Compound & Space group & Case & Theory & Remark & Result \\
\hline
H-transfer step from adsorbed RuH(PF$_{3}$)$_{4}$ to the Ru(0001) surface, RuH(PF$_{3}$)$_{4}$* → Ru(PF$_{3}$)$_{4}$* + H* & - & - & harmonic transition-state theory on RPBE//rev-vdW-DF2 & - & log10 of the backward rate constant in s⁻¹ (300 °C, per site at unit coverages) 8.3 \\
Al$_{7}$BN$_{8}$ & Cm & titanium at an interstitial site, ordered phase of the alloy & HSE06 hybrid DFT & a lower state may be missing; the guest may have taken a host atom's site; this method missed its lab check on levels & zero phonon line (hole capture at charge +1) 2.90 eV; relaxation energy (hole capture at charge +1) 0.76 eV; mean phonon energy (hole capture at charge +1) 85 meV; lower bound on the Huang Rhys factor (hole capture at charge +1) 8.9; classical barrier to nonradiative capture (hole capture at charge +1) 1.52 eV; emission peak if radiative (hole capture at charge +1) 2.15 eV \\
bare Pd(111) & - & ordered monolayer of the carboxylic acid C5H10O2 (R-COOH → RCOO* + ½ H2, R = butyl), 4.36 molecules per nm², 2 per cell & optB88-vdW on rev-vdW-DF2 geometries & not checked against measurements; r2SCAN+rVV10's magnetism here may be an artefact & reaction energy per molecule (from the uncoated surface and the gas, negative if favourable) -0.86 eV \\
monoclinic zirconium dioxide & P2$_{1}$/c & carbon at the oxygen position paired with scandium at the zirconium position, charge +1, spin 1, on the O site with 3 Zr at a mean 2.09 Å, about C1 symmetry, nucleus: Zr with 6 O at 2.10 to 2.23 Å and 1 C at 2.37 Å, 2.37 Å from the atom with the most spin & HSE06 hybrid DFT & - & net f spin on the atom (in its PAW sphere) 0.002 electrons \\